Calculated properties

Formula, Space group, Case, Functional, Formation energy per atom [eV per atom], lab value
RhSnS, Pbca, -, DFT-r2SCAN, -0.6, -
Ag4BiIn3(SeO4)8, C2/m, -, r²SCANh, -0.9, -
Ag16Ga8Al8TeSe31, P1, -, HSEsol, -0.6, -
Cd5SeS4, R3m, -, r²SCAN+rVV10, -0.8, -
Pd32C, Pm-3m, spin-restricted, DFT-r2SCAN, 0.0, -
KPd2Sn, R-3m, -, DFT-r2SCAN, -0.4, -
rhombohedral bismuth(III) telluride, -, -, r²SCAN+rVV10, -0.3, "formation enthalpy = -78.24 kJ/mol, or -0.1622 eV/atom (298 K)"
Lu24Cu7VO48, P1, -, r²SCAN+U, -3.2, -